First-principles data

Within HSE12s, Cu2CdSnSeTe3 (space group No. 8) is found to have a computed Eg of 0.71 eV. Within GGA-PBEsol, Cu2GeTe3 (space group No. 44) (uniaxial strain ε = -0.5% along [001]) is found to have an atomic volume of 26.1 Å³/atom. Ga2S3 (space group No. 8) was studied in GGA-PBEsol (remark: doubtful), where its hole effective mass (harmonic mean over directions) equals 1.035 m_e. ordered ZnS0.25Se0.5Te0.25 (space group No. 21) was studied in GGA-PBEsol, where its atomic volume equals 22.8 Å³/atom. C4O2Se4 (space group No. 14) (+0.75% biaxial strain parallel to (010)) was studied in PBEsol+D3(BJ), where its effective mass of electrons equals 3.54 m_e. Within vdW-DF-cx, Zr2Ag2Mg3Sn (space group No. 69) (remark: doubtful: it includes the strain energy of another functional's geometry) is found to have a formation energy from the elements of -0.16 eV per atom. Au4In3Sn3 (space group P2/c) was studied in LDA, where its computed Eg equals 0.00 eV. Within WC, In2Sc3AlN6 (space group No. 6) is found to have an effective mass of electrons of 0.47 m_e. Ni9GeSb2 (space group P4/mmm) (-3% uniaxial strain along [001]) was studied in LDA, where its electronic density of states near the Fermi level (within about 0.4 eV) equals 0.681 states/eV per atom. C8H12O4 (space group No. 2) (at 4 GPa) was studied in r2SCAN+D3(BJ) (remark: doubtful), where its hole effective mass (harmonic mean over directions) equals 2.031 m_e. Within HSE06, K2CuC2O6 (space group No. 43) is found to have a maximum local spin moment of 0.752 Bohr magnetons. Within SCAN, CsHS (space group No. 11) (at the lattice parameters of CsHSe) is found to have an effective mass of electrons of 0.41 m_e. Within optPBE-vdW, TaRu2P2 (space group No. 164) is found to have an electronic density of states near the Fermi level (within about 0.2 eV) of 0.748 states/eV per atom. Pb2CdS2Se (space group No. 44) was studied in GGA-PBEsol, where its effective mass of electrons equals 0.17 m_e. Within N12-SX, FrKNaAs (space group No. 164) is found to have a computed Eg of 0.21 eV. Within BEEF-vdW, CrAu5 (space group C2/m) (-1% uniaxial strain along [001]) is found to have an electronic density of states near the Fermi level (within about 0.4 eV) of 0.388 states/eV per atom and a maximum local spin moment of 3.688 Bohr magnetons.